DFT results

CdTlKCl₆ (P312, no. 149) was studied in r2SCAN+rVV10, where its occupation n_3p per K atom equals 6.0, its potassium 3p band centre (filled states only, valence band top at zero) equals -10.90 eV, its occupation n_6s per Tl atom equals 1.0, its thallium 6s band centre (filled states only, valence band top at zero) equals -5.47 eV, its occupation n_6p per Tl atom equals 1.3 and its occupation n_4d per Cd atom equals 10. FeAlO(PO4) (P21/c) was studied in r2SCAN+U, where its occupation n_2p per O atom equals 5.2 and its oxygen 2p band centre (filled states only, valence band top at zero) equals -4.65 eV. Within r2SCAN, Zr4Nb2C3Bi3 (C2/c) is found to have an occupation n_4d per Zr atom of 3.0, a normalized first moment of the occupied Zr 4d projected density of states about E_F of -2.83 eV, an occupation n_4d per Nb atom of 4.1, a normalized first moment of the occupied Nb 4d projected density of states about E_F of -2.82 eV, an occupation n_2p per C atom of 3.3 and a normalized first moment of the occupied C 2p projected density of states about E_F of -3.71 eV. VCdF₆ (P1̄, no. 2) was studied in r2SCAN+U, where its occupation n_4d per Cd atom equals 9.9, its cadmium 4d band centre (filled states only, valence band top at zero) equals -6.68 eV, its occupation n_3d per V atom equals 2.7, its vanadium 3d band centre (filled states only, valence band top at zero) equals -4.09 eV, its occupation n_2p per F atom equals 5.6 and its fluorine 2p band centre (filled states only, valence band top at zero) equals -4.08 eV. Within r2SCAN, CuNi₂Fe (P4/mmm, no. 123) is found to have an occupation n_3d per Fe atom of 6.7, a normalized first moment of the occupied Fe 3d projected density of states about E_F of -3.09 eV, an occupation n_3d per Ni atom of 8.9, a normalized first moment of the occupied Ni 3d projected density of states about E_F of -1.99 eV, an occupation n_3d per Cu atom of 9.8 and a normalized first moment of the occupied Cu 3d projected density of states about E_F of -2.95 eV. Within r2SCAN+rVV10, Sr4SeS3 (C2/m) is found to have an occupation n_4p per Se atom of 5.5, a selenium 4p band centre (filled states only, valence band top at zero) of -1.00 eV, an occupation n_3p per S atom of 5.5 and a sulfur 3p band centre (filled states only, valence band top at zero) of -1.24 eV. Within r2SCAN+U, PdCuAg₂F₆ (P2₁/c, no. 14) is found to have an occupation n_2p per F atom of 5.7 and a fluorine 2p band centre (filled states only, valence band top at zero) of -4.13 eV. Fe₂CuH₂As₂O₁₀ (P1̄, no. 2) was studied in r2SCAN+U, where its occupation n_4s per As atom equals 0.5, its arsenic 4s band centre (filled states only, valence band top at zero) equals -10.09 eV, its occupation n_4p per As atom equals 1.2, its arsenic 4p band centre (filled states only, valence band top at zero) equals -6.01 eV, its occupation n_2p per O atom equals 5.0 and its oxygen 2p band centre (filled states only, valence band top at zero) equals -3.58 eV. Pt₄CoFe₃ (Pmma, no. 51) was studied in r2SCAN, where its occupation n_3d per Fe atom equals 6.5, its normalized first moment of the occupied Fe 3d projected density of states about E_F equals -3.39 eV, its occupation n_3d per Co atom equals 7.7, its normalized first moment of the occupied Co 3d projected density of states about E_F equals -2.54 eV, its occupation n_5d per Pt atom equals 9.0 and its normalized first moment of the occupied Pt 5d projected density of states about E_F equals -3.73 eV. Sc₃S₄ (C2/m, no. 12) was studied in r2SCAN, where its occupation n_3d per Sc atom equals 1.7, its occupation n_3p per S atom equals 4.8 and its normalized first moment of the occupied S 3p projected density of states about E_F equals -4.34 eV. Ti5In2Ga (I4/mmm) was studied in r2SCAN, where its occupation n_4s per Ga atom equals 1.2, its normalized first moment of the occupied Ga 4s projected density of states about E_F equals -6.92 eV, its occupation n_4p per Ga atom equals 2.7 and its normalized first moment of the occupied Ga 4p projected density of states about E_F equals -2.51 eV. Within r2SCAN+rVV10, ZrNi₂Te₃ (P2₁/m, no. 11) is found to have an occupation n_5p per Te atom of 4.3 and a normalized first moment of the occupied Te 5p projected density of states about E_F of -3.21 eV. Ra₂CuMnP₄O₁₄ (P1, no. 1) was studied in r2SCAN+U, where its occupation n_2p per O atom equals 5.1 and its oxygen 2p band centre (filled states only, valence band top at zero) equals -4.17 eV. AuSr₂GeSi₂ (Fmmm, no. 69) was studied in r2SCAN, where its occupation n_3p per Si atom equals 3.4 and its normalized first moment of the occupied Si 3p projected density of states about E_F equals -3.08 eV. Within r2SCAN+rVV10, C₂₄H₃₀N₂O₆ (P1, no. 1) is found to have an occupation n_2p per C atom of 2.7, a carbon 2p band centre (filled states only, valence band top at zero) of -5.08 eV, an occupation n_1s per H atom of 0.7, a hydrogen 1s band centre (filled states only, valence band top at zero) of -5.38 eV, an occupation n_2p per O atom of 4.4 and an oxygen 2p band centre (filled states only, valence band top at zero) of -4.02 eV. Zn₆Au₅Rh (Immm, no. 71) was studied in r2SCAN, where its occupation n_4d per Rh atom equals 8.8, its normalized first moment of the occupied Rh 4d projected density of states about E_F equals -2.19 eV, its occupation n_5d per Au atom equals 9.8, its normalized first moment of the occupied Au 5d projected density of states about E_F equals -5.16 eV, its occupation n_3d per Zn atom equals 10 and its normalized first moment of the occupied Zn 3d projected density of states about E_F equals -7.78 eV.